K-Au-Pb compound K₃Au₅Pb in #74, r2SCAN cell and atomic positions, with b > c > a by LAK + Boltzmann transport with a constant relaxation time (remark: the same calculation in r2SCAN missed its lab check on Hall coefficients for a constant mean free path; a component's sign depends on the scattering that is assumed; so anisotropic that a polycrystal's value can lie far from the mean) -> ordinary weak-field Hall coefficient at 295 K (negative if electron-like) (field along a) -53.8 ×10⁻¹⁰ m³/C, ordinary weak-field Hall coefficient at 295 K (negative if electron-like) (field along b) 4.39 ×10⁻¹⁰ m³/C, ordinary weak-field Hall coefficient at 295 K (negative if electron-like) (field along c) -15.0 ×10⁻¹⁰ m³/C, ordinary weak-field Hall coefficient at 295 K (negative if electron-like) (averaged over directions) -21.5 ×10⁻¹⁰ m³/C
SiCl(CH₃)₃ + BH₃ → SiHCl(CH₃)₂ + BH₂CH₃ ligand-exchange transition state in the gas phase, singlet PES by ωB97X-D3(BJ) -> Si-C distance (breaking bond) 2.39 Å, Si-C Mayer bond order (breaking bond) 0.32, B-H distance (breaking bond) 1.25 Å, B-H Mayer bond order (breaking bond) 0.47, Si-H distance (forming bond) 1.66 Å, Si-H Mayer bond order (forming bond) 0.45
a-InGaZnO₄ cooled at a rate of 270 × 10¹² K/s, Zn atom (neighbours O at 1.88, 1.95 and 2.05 Å; H at 1.75 Å; nearest metal Zn at 2.62 Å; 1.75 Å from the defect) at an O vacancy holding two H (charge 0; as two H on metals; the missing O was bonded to 1 In, 1 Ga and 2 Zn; nearest metals Ga at 1.8 Å, Zn at 2.0 Å, In at 2.2 Å, Zn at 2.3 Å and In at 3.6 Å) by r2SCAN ΔSCF (remark: not checked against measurements; a learned potential made the glass) -> core-level Zn 2p binding-energy shift (relative to its element's mean in the defect-free film) 0.18 eV
tetrahydrofuran adsorbed on hydroxylated α-Al2O3(0001), with 15.3 bridging OH per nm², intact molecule, surface coverage 0.73 nm^-2 by rev-vdW-DF2//r2SCAN+rVV10 (remark: not checked against measurements) -> adsorption energy (negative if bound) -0.64 eV
O-vacancy defect near the interface between Si₄O₅N₂ and Si(001), 0.3 Å into the amorphous Si4O5N2 from interface 1, total charge 0, reaction: Si-Si + H2 → Si-H + H-Si by DFT-HSE06 (remark: one path at one site in one model; not checked against measurements) -> forward barrier 1.44 eV, reverse barrier 2.29 eV, reaction energy (final less initial state) -0.86 eV
amorphous SiO₂ with a surface OH density of 4.1 nm⁻², band of the bend of OH bonded to Si (mixed with the Si-O stretch of OH bonded to Si; motion of the slab's own bonds; the lower in wavenumber of 2 such; one mode per cell) at the reacting site before the step O-SiHCl2* + H2O → O-SiHCl(OH)* + HCl (earlier: SiHCl3 binds at O-H and loses Cl as HCl), cell area 1.5 nm² by rev-vdW-DF2 (remark: not checked against measurements; one small patch, and a learned potential made the glass) -> infrared intensity (per cell, field normal to the surface) 1.5 km/mol
adsorbed iridium cluster of 6 atoms on clean α-MoO₃(010), most stable of the structures adsorbed flat by r2SCAN+rVV10 (remark: the flat form isn't level) -> shortest Ir-Ir distance within the cluster 2.30 Å, shortest distance to a surface O atom 1.89 Å, net Bader charge on the cluster 1.89 e, net Hirshfeld spin moment on the cluster 0.6 μB, adhesion energy against the free cluster frozen in this shape (positive if bound) 8.73 eV
zinc-blende SiGe, hydrogen interstitial next to an oxygen interstitial, an ordered alloy, charge +1, C1 symmetry, local vibrational mode: the 2nd highest of 5 found about its light atoms, a bend or wag of H across its bond to O by RPBE at r2SCAN's lattice (remark: further local modes may be missing) -> harmonic wavenumber (64-site cell, one k-point) 1057 cm-1